First-principles data

Crystal, Space group, Method, DD-r2SCANH minimum direct gap minus fundamental gap [eV]
MgAs₂O₆, No. 162, DD-r²SCANH with spin-orbit coupling, 0.12
Na2CuAs, Cmcm, DD-r²SCANH with spin-orbit coupling, 0.12